RPBE on rescaled r2SCAN geometries gives cleavage along a (0001) plane decorated with H interstitials in Ru (P63/mmc, no. 194) (7.9 H atoms/nm² (1 per 2 primitive surface cells), charge-neutral supercell, cleaved between atomic layers 2.13 Å apart) (remark: not checked against measurements) a relaxed work of separation W_sep (both surfaces combined) of 3.74 J/m2. r2SCAN+rVV10 on r2SCAN geometries gives decohesion at a (111) layer of titanium atoms substituting for iridium in Ir (Fm-3m, no. 225) (3.91 Ti atoms/nm² (1 per 4 primitive surface cells), charge-neutral supercell, cleaved between atomic layers 2.22 Å apart) (remark: not checked against measurements) a relaxed work of separation W_sep (both surfaces combined) of 6.13 J/m2. RPBE on rescaled r2SCAN geometries predicts that cleavage on the (101) plane of TiSi (Pnma) (FeB-type structure, axes b < c < a, cut between atomic planes 0.38 Å apart, with Ti outermost on both sides) (remark: not checked against measurements) has a work of cleavage into two relaxed (1×1) surfaces of 3.97 J/m2, an ideal work of separation W_sep to create two unrelaxed surfaces of 4.64 J/m2 and a rigid-block cohesive strength estimated at the separation of maximum traction in r2SCAN of 28.3 GPa. DFT-r2SCAN gives cleavage fracture on (10-10) planes in SnAu (P63/mmc, no. 194) (NiAs-type structure, cut between atomic planes 1.26 Å apart, with Sn outermost on both sides, reconstructed in a cell of 4.36 × 11.21 Å) (remark: not checked against measurements) a relaxed work of separation W_sep for the lowest-energy structure found with r2SCAN (both surfaces combined) of 1.218 J/m2.